First-principles data

| Formula | Case | Theory | Remark | Result |
|---|---|---|---|---|
| scission of Al(CH<sub>3</sub>)I* into Al(CH<sub>3</sub>)* and I* on γ-TiAl(110) terminated by Al | - | harmonic transition-state theory on RPBE//rev-vdW-DF2 | - | log10 k<sub>fwd</sub> (s⁻¹) at 200 °C 12.0; log10 k<sub>fwd</sub> (s⁻¹) at 300 °C 12.1; log10 k<sub>fwd</sub> (s⁻¹) at 400 °C 12.1; log10 of the reverse rate coefficient in s⁻¹ per surface site at 300 °C, for unit coverages of the reacting species 11.2 |
| reaction Ni(EtCp)* → Ni(cyclo[C(CHCH3)CHCHCHCH])* + H* on Ni/Si-terminated NiSi(111) | - | harmonic transition-state theory on RPBE//rev-vdW-DF2 | the barrier may be too low, as DFT didn't follow the whole path | log10 k<sub>fwd</sub> (s⁻¹) at 200 °C 6.4; log10 k<sub>fwd</sub> (s⁻¹) at 300 °C 7.5; log10 k<sub>fwd</sub> (s⁻¹) at 400 °C 8.3; log10 of the reverse rate coefficient in s⁻¹ per surface site at 300 °C, for unit coverages of the reacting species 3.2 |
| splitting of chemisorbed SiH<sub>2</sub>N(CH<sub>3</sub>)<sub>2</sub> into adsorbed SiHN(CH<sub>3</sub>)<sub>2</sub> and a hydrogen adatom on Si-terminated MoSi<sub>2</sub>(112) with the tetragonal structure | - | harmonic transition-state theory on optB88-vdW//rev-vdW-DF2 | the same calculation in rev-vdW-DF2 missed its lab check on barriers | log10 k<sub>fwd</sub> (s⁻¹) at 200 °C 6.0; log10 k<sub>fwd</sub> (s⁻¹) at 300 °C 7.3; log10 k<sub>fwd</sub> (s⁻¹) at 400 °C 8.2 |
| loss of one H atom from adsorbed CHCC to the Ru(10-15) surface, leaving CCC* and H* | - | harmonic transition-state theory on r2SCAN+rVV10//rev-vdW-DF2 | the same calculation in rev-vdW-DF2 missed its lab check on barriers | log10 k<sub>fwd</sub> (s⁻¹) at 200 °C 1.6; log10 k<sub>fwd</sub> (s⁻¹) at 300 °C 3.7; log10 k<sub>fwd</sub> (s⁻¹) at 400 °C 5.1; log10 of the reverse rate coefficient in s⁻¹ per surface site at 300 °C, for unit coverages of the reacting species 5.3 |
| step MoF<sub>6</sub>* + Si* → MoF<sub>5</sub>* + SiF* on Mo(110) with a preadsorbed Si coverage of 10.7 nm⁻² | in-plane cell area 1.12 nm² | harmonic transition-state theory on r2SCAN+rVV10//rev-vdW-DF2 | the same calculation in rev-vdW-DF2 missed its lab check on clean surfaces' barriers; the surface itself rearranges; an adsorbed state may be short-lived; only an estimate, as no saddle converged; may be too fast, as any rise to the separated fragments isn't counted; further bonds break past the saddle | log₁₀(k<sub>1</sub>/s⁻¹), forward step, per site with θ = 1 for each adsorbed reactant, T = 200 °C 8.0; log₁₀(k<sub>1</sub>/s⁻¹), forward step, per site with θ = 1 for each adsorbed reactant, T = 300 °C 8.8; log₁₀(k<sub>1</sub>/s⁻¹), forward step, per site with θ = 1 for each adsorbed reactant, T = 400 °C 9.4 |
| reaction TiCpCl3* → Ti(cyclo[CCHCHCHCH])Cl3* + H* on Si-terminated C54-TiSi2(111) | - | harmonic transition-state theory on optB88-vdW//rev-vdW-DF2 | the same calculation in rev-vdW-DF2 missed its lab check on barriers | log10 k<sub>fwd</sub> (s⁻¹) at 200 °C 3.1; log10 k<sub>fwd</sub> (s⁻¹) at 300 °C 4.8; log10 k<sub>fwd</sub> (s⁻¹) at 400 °C 5.9; log10 of the reverse rate coefficient in s⁻¹ per surface site at 300 °C, for unit coverages of the reacting species 3.6; log10 of the reaction probability per incident gas molecule at 300 °C -6.4 |
| C<sub>2</sub>H<sub>6</sub>* → 2 CH<sub>3</sub>* on Si-terminated NiSi<sub>2</sub>(111) | - | harmonic transition-state theory on r2SCAN+rVV10//rev-vdW-DF2 | the same calculation in rev-vdW-DF2 missed its lab check on barriers | log10 k<sub>fwd</sub> (s⁻¹) at 200 °C -8.6; log10 k<sub>fwd</sub> (s⁻¹) at 300 °C -4.9; log10 k<sub>fwd</sub> (s⁻¹) at 400 °C -2.3; log10 of the reverse rate coefficient in s⁻¹ per surface site at 300 °C, for unit coverages of the reacting species -15.4; log10 of the reaction probability per incident gas molecule at 300 °C -17.1 |
| reaction Rh(cod)(Cp)* → Rh(cyclo[CH2CH2CHCHCH2CHCHCH])(Cp)* + H* on Rh(111) precovered with 1.3 (Cp) per nm² | 1.57 nm² cell, cod: 1,5-cyclooctadiene | harmonic transition-state theory on r2SCAN+rVV10//rev-vdW-DF2 | the same calculation in rev-vdW-DF2 missed its lab check on clean surfaces' barriers; the slab's lower magnetic state isn't used; may be too fast, as any rise to the separated fragments isn't counted | log10 k<sub>fwd</sub> (s⁻¹) at 200 °C 6.4; log10 k<sub>fwd</sub> (s⁻¹) at 300 °C 7.7; log10 k<sub>fwd</sub> (s⁻¹) at 400 °C 8.5 |
| CH<sub>3</sub>NH<sub>2</sub>* → CH<sub>2</sub>NH<sub>2</sub>* + H* on Al/Co-terminated CoAl(110) | - | harmonic transition-state theory on rev-vdW-DF2 | this method missed its lab check on barriers | log10 k<sub>fwd</sub> (s⁻¹) at 200 °C 5.8; log10 k<sub>fwd</sub> (s⁻¹) at 300 °C 6.9; log10 k<sub>fwd</sub> (s⁻¹) at 400 °C 7.8; log10 of the reverse rate coefficient in s⁻¹ per surface site at 300 °C, for unit coverages of the reacting species 4.3; log10 of the reaction probability per incident gas molecule at 300 °C -0.9 |
| reaction MoN* → Mo* + N* on Mo/N-terminated β-Mo2N(001) | - | harmonic transition-state theory on rev-vdW-DF2 | this method missed its lab check on barriers; the saddle has no imaginary mode on a rigid slab; the barrier may be too low, as DFT didn't follow the whole path | log10 k<sub>fwd</sub> (s⁻¹) at 200 °C 1.6; log10 k<sub>fwd</sub> (s⁻¹) at 300 °C 3.5; log10 k<sub>fwd</sub> (s⁻¹) at 400 °C 4.9; log10 of the reverse rate coefficient in s⁻¹ per surface site at 300 °C, for unit coverages of the reacting species 4.8 |
| SiI<sub>2</sub>CH<sub>2</sub>CHCH<sub>2</sub>* → SiICH<sub>2</sub>CHCH<sub>2</sub>* + I* on the Si-terminated CoSi<sub>2</sub>(111) surface | - | harmonic transition-state theory on optB88-vdW//rev-vdW-DF2 | the same calculation in rev-vdW-DF2 missed its lab check on barriers | log10 k<sub>fwd</sub> (s⁻¹) at 200 °C 10.7; log10 k<sub>fwd</sub> (s⁻¹) at 300 °C 11.1; log10 k<sub>fwd</sub> (s⁻¹) at 400 °C 11.3; log10 of the reverse rate coefficient in s⁻¹ per surface site at 300 °C, for unit coverages of the reacting species 8.5 |
| CH<sub>2</sub>CHCH* → CHCHCH* + H* on the Si-terminated TaSi<sub>2</sub>(10-12) surface | - | harmonic transition-state theory on RPBE//rev-vdW-DF2 | - | log10 k<sub>fwd</sub> (s⁻¹) at 200 °C 6.1; log10 k<sub>fwd</sub> (s⁻¹) at 300 °C 7.3; log10 k<sub>fwd</sub> (s⁻¹) at 400 °C 8.1; log10 of the reverse rate coefficient in s⁻¹ per surface site at 300 °C, for unit coverages of the reacting species 3.9 |